DFT results

Within HSE06 hybrid DFT, the (11-20) surface plane of CaZnSbH [R-3m, no. 166] (slab thickness = 10.8 Å) is found to have a separation of the film's two opposite outermost atomic planes of 9.271 Å and a minimum interatomic distance of 1.672 Å.

Within GGA-PBEsol, the (0 0 1) surface plane of SrHN [Cmcm, no. 63] (slab thickness = 13.6 Å) is found to have an electron affinity χ of 1.4 eV.

Within rev-vdW-DF2, neutral Ta_Nb in Ti2Ta4Nb [P-1, no. 2] (35-atom supercell, elemental reference states) (remark: doubtful: it includes the strain energy of another functional's geometry) is found to have a defect formation enthalpy ΔHf of 0.1 eV.

Within PBEsol+DMFT, N substituting for O (4-fold site) in Ba3Fe2O5Br2 [I213] (1 in 10) (remark: not the ground state) is found to have a highest long-lived on-site d-electron moment in the paramagnetic (PM) phase of 4.645 Bohr magnetons and an instantaneous d-shell moment (maximum over sites) of 4.678 Bohr magnetons.

The (11-20) surface of ScZnIn [P63mc] (8.9 Å film) was studied in GGA-PBEsol, where its surface energy σ equals 1.4 J m-2.

Mn2PtNi6 [C2/m, no. 12] was studied in PET-OMat-S (machine-learned potential), where its mean atomic volume equals 11 Å³ per atom.

Within GGA-PBEsol, a neutral Ge vacancy in ThPt4Ge12 [Im-3] (34-atom cell, from the pure elements) is found to have a defect formation enthalpy ΔHf of 2.0 eV.

Au2Cu8Si [C2/m, no. 12] was studied in r2SCAN+SOC, where its DOS within ~0.4 eV of EF equals 0.296 states/eV per atom.

La4SnPbGe4 [P4/m, no. 83] was studied in GGA-PBEsol, where its DOS within ~0.4 eV of EF equals 0.453 states/eV per atom and its formation energy referenced to the P4/mbm phases of La2SnGe2 and La2PbGe2 equals 1.401 meV atom⁻¹.

Within TM, Hg_In in Cu2InAlTe4 [I-4, no. 82] (1 in every 5 substituted) is found to have a calculated max. energy gap near EF of 0.781 eV and a calculated energy separation between the highest filled and lowest empty states of 0.000 eV.

Within r2SCAN meta-GGA, the (100) surface of Cd4ZnS5 [Imm2] (4.0 Å film) is found to have a surface energy σ of 0.4 J m-2.

A slab model of the (001) surface of Ag4Cu (t_film ≈ 9 Å, surface ∥ parent {111}_cubic) was studied in HSE06 hybrid DFT, where its calculated bandgap energy equals 0.0 eV.